Simulation summary

interstitial Ir in amorphous TiSi2O6, ensemble mean over amorphous models, lowest-energy site in each / DD-PBE0 on r²SCAN geometries (remark: not checked against measurements; a learned potential made the glass) / (2+/3+) defect level above the top of the valence band: 2.65 eV / (+/2+) defect level above the top of the valence band: 3.43 eV / (0/+) defect level above the top of the valence band: 4.40 eV / (-/0) defect level above the top of the valence band: 5.10 eV
rutile TiO2 [P4_2/mnm], molybdenum interstitial (Mo(i)) / DFT-HSE06 (remark: a lower state may be missing; less sure for a partly filled d or f shell; a charge may not be stable; the host's gap is unsure; the guest may have taken a host atom's site; this method missed its lab check) / (4+/5+) defect level above the top of the valence band: 2.58 eV / (4+/5+) defect level below the bottom of the conduction band: 0.84 eV / (3+/4+) defect level above the top of the valence band: 2.77 eV / (3+/4+) defect level below the bottom of the conduction band: 0.65 eV
aluminum nitride (AlN), substitutional vanadium impurity at the aluminum site, N↑ − N↓ equivalent to 2 μB at q = 0 and 3 μB at q = -1 / DD-r²SCAN / (-/0) defect level above the top of the valence band: 5.09 eV / (-/0) defect level below the bottom of the conduction band: 1.56 eV
Al7BN8 [Cm], substitutional iridium impurity at the aluminum site (Ir(Al)), chemically ordered alloy, 4b site, 4 N neighbors, mean bond length 1.90 Å / r²SCAN with HSE06 band edges (remark: spin-orbit coupling matters here, and is left out; less sure for a partly filled d or f shell; the host's gap may be too narrow) / (+/2+) defect level above the top of the valence band: 1.73 eV / (+/2+) defect level below the bottom of the conduction band: 3.36 eV / (0/+) defect level above the top of the valence band: 2.26 eV / (0/+) defect level below the bottom of the conduction band: 2.82 eV / (-/0) defect level above the top of the valence band: 2.90 eV / (-/0) defect level below the bottom of the conduction band: 2.19 eV
interstitial Ir in amorphous GeSe2, ensemble mean over amorphous models, lowest-energy site in each / DD-PBE0 on r²SCAN geometries (remark: not checked against measurements; a learned potential made the glass; the guest binds to a flaw of the glass in some cells) / (0/+) defect level above the top of the valence band: 1.03 eV / (-/0) defect level above the top of the valence band: 1.06 eV
ordered Ga0.875Al0.125As [F-43m], substitutional magnesium impurity at the gallium site (Mg(Ga)), site 24g of an ordered alloy, 4 As neighbours, ⟨d⟩ = 2.46 Å / HSE06 + a hydrogenic model with r²SCAN's band mass (remark: spin-orbit coupling matters here, and is left out; not checked against measurements) / (-/0) defect level above the top of the valence band: 0.04 eV / (-/0) defect level below the bottom of the conduction band: 1.45 eV
gallium phosphide (GaP), substitutional titanium impurity at the gallium site (Ti(Ga)), N↑ − N↓ equivalent to 1 μB at q = 0 and 2 μB at q = -1 / DFT-r2SCAN (remark: this method missed its lab check) / (-/0) defect level above the top of the valence band: 1.27 eV / (-/0) defect level below the bottom of the conduction band: 0.58 eV [observed: GaP (F-43m): defect level below the conduction band 0.5 eV (for Ti, acceptor), defect level below the conduction band 0.5 eV (for Ti, acceptor, substitutional, DLTS and DLOS)]
α-Al2O3 [R-3c], gallium–vacancy defect pair (Ga(Al)–V(O)), minimum-energy configuration at every charge state / DD-r²SCAN (remark: its two charges lie on unlike sites or axes; not checked against measurements) / (0/2+) defect level above the top of the valence band: 4.29 eV / pressure coefficient of the (+2/0) transition level relative to the valence band maximum: -15 meV/GPa / pressure coefficient of E_C − ε(+2/0): 66 meV/GPa
ordered Sc0.125Al0.875N [Cm], substitutional vanadium impurity at the aluminum site, ordered alloy, Wyckoff position 2a, coordinated by 4 N at an average distance of 1.91 Å / r²SCAN with HSE06 band edges (remark: less sure for a partly filled d or f shell; a charge may not be stable; the host's gap may be too narrow; this method missed its lab check) / (2-/-) defect level above the top of the valence band: 5.15 eV / (2-/-) defect level below the bottom of the conduction band: 0.20 eV
sinoite (Si2N2O), substitutional antimony impurity at the silicon site (Sb(Si)), N↑ − N↓ equivalent to 1 μB at q = 0 and 0 μB at q = -1 / DD-r²SCAN / (-/0) defect level above the top of the valence band: 4.25 eV / (-/0) defect level below the bottom of the conduction band: 3.80 eV
interstitial Ru in amorphous WO3, ensemble mean over amorphous models, lowest-energy site in each / HSE06 on r²SCAN geometries (remark: not checked against measurements; a learned potential made the glass; charge or spin leaves the guest in some cells; an electronic state is unsure; this method may prefer other sites) / (+/2+) defect level above the top of the valence band: 3.28 eV
Fe on W's site beside O on Se's site in free-standing monolayer 2H-WSe2 / r²SCAN+rVV10+SOC (remark: such values missed their lab check) / (0/+) defect level above the top of the valence band: -0.09 eV / (0/+) defect level below the bottom of the conduction band: 1.51 eV / CTL (+1/0) w.r.t. vacuum: -5.18 eV / (-/0) defect level above the top of the valence band: 0.75 eV / (-/0) defect level below the bottom of the conduction band: 0.66 eV / CTL (0/-1) w.r.t. vacuum: -4.34 eV
galena (PbS) [Fm-3m], magnesium interstitial (Mg(i)) / r²SCAN+rVV10 with HSE06 band edges + a hydrogenic model with r²SCAN's band mass (remark: a lower state may be missing; spin-orbit coupling matters here, and is left out; this method missed its lab check) / (+/2+) defect level above the top of the valence band: 0.80 eV / (+/2+) defect level below the bottom of the conduction band: 0.00 eV / (0/+) defect level above the top of the valence band: 0.80 eV / (0/+) defect level below the bottom of the conduction band: 0.00 eV
gallium arsenide (GaAs), arsenic–beryllium defect pair (As(Ga)–Be(Ga)), minimum-energy configuration at every charge state / DD-r²SCAN / (0/+) defect level above the top of the valence band: 0.65 eV / pressure coefficient of the (+1/0) transition level relative to the valence band maximum: 15 meV/GPa / pressure coefficient of E_C − ε(+1/0): 99 meV/GPa
β-Ga2O3 [C2/m], Ca on Ga's site next to Hf on Ga's site, in its lowest form at each charge / DFT-HSE06 (remark: not checked against measurements) / (0/+) defect level above the top of the valence band: 0.50 eV / pressure coefficient of the (+1/0) transition level relative to the valence band maximum: -5 meV/GPa / pressure coefficient of E_C − ε(+1/0): 51 meV/GPa
HfZrO4 [Pc], La on Zr's site next to Ta on Hf's site, an ordered alloy, in its lowest form at each charge / DFT-r2SCAN (remark: not checked against measurements) / (-/0) defect level above the top of the valence band: 4.06 eV / pressure coefficient of the (0/-1) transition level relative to the valence band maximum: 12 meV/GPa / pressure coefficient of E_C − ε(0/-1): 1 meV/GPa